Computed values

* CuAgIn2S4 [Ama2]: LAK (remark: doubtful: it includes the strain energy of another functional's geometry) enthalpy of mixing ΔH_mix from the Ama2 end members AgInS2 and CuInS2 15.12 meV per atom